First-principles data

Q: What does r2SCAN+rVV10 give for polar orthorhombic (Pca21) ZrO$_2$ with Mg on 3.12% of the cation sites and compensating vacancies on 1.56% of the O sites (-2% biaxial strain relative to the polar phase's (001) plane, lowest-energy orientation for this phase, one Zr$_{31}$MgO$_{63}$ SQS cell)?
A: The effective coordination of Mg atoms is 5.5, the mean bond length of magnesium atoms is 2.108 Å, the effective coordination of Zr atoms is 6.6, the mean bond length of zirconium atoms is 2.140 Å, the effective coordination of O atoms is 3.4 and the mean bond length of oxygen atoms is 2.138 Å.

Q: What does r2SCAN+rVV10 give for the antipolar Pbca phase of HfO$_2$ with Mg substituted on 3.12% of the cation sites and 1.56% of the O sites vacant for charge compensation (-2% biaxial strain relative to the polar phase's (111) plane, lowest-energy orientation for this phase, one Hf$_{31}$MgO$_{63}$ SQS cell)?
A: The effective coordination of Mg atoms is 5.8, the mean bond length of magnesium atoms is 2.104 Å, the effective coordination of Hf atoms is 6.8, the mean bond length of hafnium atoms is 2.118 Å, the effective coordination of O atoms is 3.4 and the mean bond length of oxygen atoms is 2.116 Å.